| formula | symmetry | method | hole eff. mass (directional harmonic avg.) [m_e] |
|---|---|---|---|
| monoclinic yttrium pyrogermanate (Y₂Ge₂O₇) | C2/c | DFT-LDA | 2.216 |